DFT results

Formula  Symmetry  Method  Electronic dielectric constant  Lattice contribution to the static dielectric constant  Refractive index n  Δn  Optical reflectivity at photon energies below Eg  Electronic polarizability αe [Å³ per formula unit]
trigonal LaPdSbO₆  P312  r²SCAN  4.96  9.52  2.23  0.269  0.145  16.9